Simulation summary

Within r²SCAN+SOC, ordered Mo<sub>0.5</sub>W<sub>1.5</sub>IrCu (space group C222, orthorhombic) is found to have a density of states N(E) averaged over approximately E<sub>F</sub> ± 0.4 eV of 0.844 states/eV per atom and a formation energy referenced to the I4/mmm phases of W<sub>2</sub>IrCu and Mo<sub>2</sub>IrCu of -2.282 meV per atom.
Within r²SCAN-L, YNi6P4 (space group P-6m2) is found to have a density of states N(E) averaged over approximately E<sub>F</sub> ± 0.4 eV of 0.536 states/eV per atom.